First-principles data

formula	symmetry	case	theory	conduction band minimum below the vacuum level [eV]
PbVAsO6	P312	(11-20) surface plane, 10.0 Å film	GGA-PBEsol	5.4
CuC2NH2Br	P-1	isolated sheet, 1 layer	rVV10	3.9
Cd4HgSeTe4	Imm2	(100) surface, 6.8 Å film	GGA-PBEsol	3.9
ScAsS	P4/nmm	(100) surface plane, 7.3 Å film	GGA-PBEsol	4.4